Computed values

At the optB88-vdW on rev-vdW-DF2 geometries level, an ordered monolayer of the carboxylic acid C13H23F3O2 (R-COOH → RCOO* + ½ H2, R = 12,12,12-trifluorododecyl) on bare TiN(100) (3.74 molecules per nm², 1 per cell) (remark: this kind of calculation missed its lab check; such changes were mostly too negative; noisy by about 0.05 eV) shows a work function shift ΔΦ on coating of 1.02 eV.
According to optB88-vdW on rev-vdW-DF2 geometries, an ordered monolayer of the aminosilane C12H29NSi (O-H* + R-SiMe2(NMe2) → O-SiMe2R* + HNMe2, R = octyl) on hydroxylated rutile SnO2(110), with 4.7 terminal OH and 4.7 bridging OH per nm² (3.11 molecules per nm², 2 per cell) (remark: this kind of calculation missed its lab check; sensitive to the slab's thickness; such changes were mostly too negative) has a ΔΦ (vacuum level shift, no band bending) of -0.39 eV.